Simulation summary

At the HSE06 ΔSCF on r2SCAN geometries level, a Zr-for-Cd substitution in sphalerite-type CdTe (charge +2, atom: Te with 1 Zr at 2.78 Å and 3 Cd at 2.98 Å, 2.8 Å from the defect) (remark: such values missed their lab check, which had only other elements) shows a binding-energy shift of the Te 3d photoemission peak from its position in the defect-free material of 0.83 eV.